{"compound": "InAu2Sr", "space_group": "P63/mmc, No. 194", "system": "(10-10) surface plane, d_slab = 4.1 Å", "method": "r2SCAN meta-GGA", "surface energy σ [J m-2]": 0.91}
{"compound": "Ni2Sc3Mg", "space_group": "P4/mmm, No. 123", "method": "DFT (PBEsol)", "remark": "without LO-TO splitting", "highest Γ-point phonon frequency [cm⁻¹]": 273}
{"compound": "CoFeSi", "space_group": "P-62m, No. 189", "system": "(10-10) surface plane, d_slab = 5.1 Å", "method": "PBEsol+DMFT", "largest long-lived d-shell local moment in the paramagnetic state [μB]": 1.999, "max. instantaneous d moment [μB]": 2.380, "quasiparticle mass enhancement 1/Z": 3.260}
{"compound": "ZrBi3AgNa2S8", "space_group": "C2/m, No. 12", "method": "DFT (PBEsol)", "effective mass of electrons [m0]": 0.24}
{"compound": "Bi4Hf5", "space_group": "I4/m, No. 87", "system": "(001) surface plane, d_slab = 7.6 Å", "method": "PET-OMat-S (machine-learned potential)", "surface energy σ [J m-2]": 1.13}
{"compound": "Cd4ZnSeTe4", "space_group": "Cm", "system": "Al substituting for Cd (site 3 of 4), 25% Al", "method": "DFT-LDA", "calculated largest spacing between adjacent energy levels near the Fermi level [eV]": 0.503, "calculated ε(lowest unoccupied) − ε(highest occupied) [eV]": 0.000}
{"compound": "Al4GaAg3Sr2", "space_group": "P-4m2, No. 115", "method": "DFT (PBEsol)", "elastic stiffness c33 [GPa]": 92.17, "elastic stiffness c44 [GPa]": 29.84, "Poisson's ratio (Voigt–Reuss–Hill average)": 0.325}
{"compound": "scheelite-type calcium tungsten oxide", "system": "bismuth on the calcium site, substitution level 1/8", "method": "DFT (PBEsol)", "ΔE_sub [eV]": 6.46}